DFT results

ordered In0.5Al0.5P (space group No. 115), Ca dopant on an In site (CaIn)
functional: DFT-HSE06
remark: a further charge may be stable; not checked against measurements
highest stable defect charge state: 0.00 e
minimum stable charge q_min: -1 e

an extra Rh atom in amorphous Ta3N5, Fermi level at mid-gap
functional: DFT-r2SCAN
remark: not checked against measurements; a learned potential made the glass
q of the most stable charge state: 3 e